Calculated properties

## WS2 [P63/mmc]
PBE+D3(BJ) results
calculated width of the largest electronic gap close to E_F: 0.883 eV
calculated energy of the lowest unoccupied state relative to the highest occupied state: 0.883 eV
experiment: band gap = 1.35 eV (layer-type)

## GeN8Si2SnZn4 [P1]
PBEsol results
hole effective mass m_h* harmonically averaged over directions: 0.639 m_0
ΔE_mix vs. Pc Zn2GeSiN4 and Pc Zn2SnSiN4: 0.738 meV/atom

## Ga2S2Se(010) surface [Cc], 6.6 Å slab
PBEsol results
specific surface energy: 0.37 J m-2

## Co3GdNi2 [P6/mmm]
PET-OMat-S (machine-learned potential) results
stiffness matrix element C44: 58.76 GPa
largest normal-mode wavenumber at the simulation cell's Brillouin-zone center: 278.6 cm-1
ΔE_mix vs. P6/mmm GdCo5 and P6/mmm GdNi5: 15.26 meV/atom
ν_H: 0.309
speed of sound (longitudinal, polycrystalline): 4.829 km/s
transverse wave speed c_T in a polycrystalline solid: 2.538 km/s

## HfS2, isolated sheet
LDA results
ionisation energy: 6.40 eV

## As4Ga3In2P [I-4m2]
PET-OMat-S (machine-learned potential) results
stiffness matrix element C44: 41.68 GPa
ν_H: 0.258
empirical Vickers hardness estimate: 4.882 GPa
speed of sound (longitudinal, polycrystalline): 4.443 km/s
transverse wave speed c_T in a polycrystalline solid: 2.539 km/s
θ_D from the mean sound velocity: 285.4 K

## Ge2O8SiSn [Pm]
MACE-MPA-0 (machine-learned potential) results
remark: doubtful: the cell and its end members may not have kept one structure
ΔE_mix vs. P2/m Ge3SiO8 and P2/m Sn3SiO8: 27.39 meV/atom

## InGaSSe [P63mc], sheet, 1 layer
r2SCAN+D3(BJ) results
mean nearest-neighbor separation: 2.491 Å
thickness excluding van der Waals radii: 4.969 Å
unit-cell parameter a: 3.803 Å

## AlAuGa [I-4m2], silicon substituting for gallium, +4.5% biaxial strain in the (001) plane, 1/8 doping
PET-OMAD-S (machine-learned potential) results
substitution energy E_sub: 0.42 eV

## rocksalt BP
r2SCAN results
electronic DOS in a window of about ±0.4 eV centered on the Fermi energy: 0.309 states/eV per atom

## Br3Cl3Cs2PbSn [Pm]
PBE results
hole effective mass m_h* harmonically averaged over directions: 0.208 m_0
ΔE_mix vs. Amm2 Cs2Pb2Cl3Br3 and Amm2 Cs2Sn2Cl3Br3: 1.769 meV/atom

## CNSc2(110) surface [P4/mmm], 9.2 Å slab
PBEsol results
electronic DOS in a window of about ±0.2 eV centered on the Fermi energy: 0.503 states/eV per atom

## Ga2SeTe, isolated sheet
PBEsol results
unit-cell parameter a: 3.905 Å
mean nearest-neighbor separation: 2.496 Å
thickness excluding van der Waals radii: 4.872 Å
average bond length from Ga to its 4 closest atoms: 2.531 Å

## In3Al2PAs4 [Cm], Cd substituting for Al (site 2 of 2), 1 in 6
PBE results
remark: doubtful: it includes the strain energy of another functional's geometry
substitution energy E_sub: 1.10 eV

## Sc2ZnS4 [Fd-3m], neutral Sc interstitial, 28-atom cell
PBE results
maximum change in position of a host atom: 0.370 Å

## Fe3NiSi2(010) surface [Amm2], 7.8 Å slab
PBEsol results
net spin moment: 0.97 μ_B/atom

## GaInSe2 [P-6m2]
LDA (VWN) results
calculated width of the largest electronic gap close to E_F: 0.279 eV
calculated energy of the lowest unoccupied state relative to the highest occupied state: 0.279 eV

## theta-Al2O3(100) surface, 22.7 Å slab
HSE06@PBE results
calculated band-gap energy: 6.26 eV
experiment: bulk Al2O3 (θ, C2/m): band gap = 7.4 eV

## In2AlAs3 [Cm]
PBEsol results
remark: doubtful
unit-cell parameter b: 12.59 Å

## O'3-NaNiO2(100) surface [C2/m], 7.5 Å slab
r2SCAN results
max. atomic spin moment m_s: 0.859 μB

## Bi4Sb2Te9, neutral Bi-on-Sb antisite in a sheet, 30-atom cell
PBEsol results
calculated width of the largest electronic gap close to E_F: 0.806 eV
calculated energy of the lowest unoccupied state relative to the highest occupied state: 0.806 eV

## GeHfN4Si [Cc]
PET-OMAD-S (machine-learned potential) results
bulk modulus B_0: 178 GPa

## Na6MgO4 [P63mc]
PBE results
unit-cell parameter a: 7.667 Å
c: 5.924 Å

## wurtzite BN(11-20) surface, 6.4 Å slab
non-SCC DFTB+LJ (tight binding) results
specific surface energy: 1.50 J m-2